Simulation summary

DFT-HSE06 gives the Mg-Y-Au compound Mg2YAu2 (I4/mmm, tetragonal) an energy of formation of -0.64 eV/atom. DFT (LDA) gives InB4N5 (I-4m2, tetragonal) an energy of formation of -0.96 eV/atom. SCAN+rVV10 gives La3YO (lanthanum yttrium oxide) (Pm-3m, cubic) an energy of formation of -1.30 eV/atom. SevenNet-0 (machine-learned potential) predicts that ZrPdNiSi2 (I-4m2) has an energy of formation of -0.78 eV/atom. SevenNet-l3i5 (machine-learned potential) gives Li2SnGeSe2S2 (Cm) an energy of formation of -0.73 eV/atom. WC gives NbCu2 (P6/mmm) an energy of formation of -0.03 eV/atom. DFT-PBEsol gives the Ti-Mo-Rh compound Ti3Mo2Rh (P4/mmm, tetragonal) an energy of formation of -0.36 eV/atom. SCAN+rVV10 gives NaRhF6 (R-3) (remark: doubtful: it includes the strain energy of another functional's geometry) an energy of formation of -2.03 eV/atom. DFT-r2SCAN predicts that Zr2TiS2Se4 (P3m1, trigonal) (remark: doubtful: it includes the strain energy of another functional's geometry) has an energy of formation of -1.54 eV/atom. SCAN predicts that Li3TaSSe3 (R3m, rhombohedral) (remark: doubtful: it includes the strain energy of another functional's geometry) has an energy of formation of -1.20 eV/atom. DFT-HSE06 gives Sr4AsBiO (I4mm, tetragonal) an energy of formation of -1.67 eV/atom. DFT (LDA) gives GaAlS3 (gallium aluminum sulfide) (Cmc21, orthorhombic) an energy of formation of -1.01 eV/atom. SCAN predicts that BaIrCl6 (R-3m) (remark: doubtful: it includes the strain energy of another functional's geometry) has an energy of formation of -1.45 eV/atom. DFT-HSE06 gives the Pd-Pt-Ag compound Pd3Pt3Ag2 (C2/m, monoclinic) an energy of formation of -0.05 eV/atom. rMS-RPBEl gives the Lu-Ni-Al compound LuNi4Al (F-43m, cubic) an energy of formation of -0.46 eV/atom. DFT-PBEsol gives the Zr-Cu-Ni-Ga compound ZrCu2Ni2Ga (Imm2, orthorhombic) an energy of formation of -0.33 eV/atom.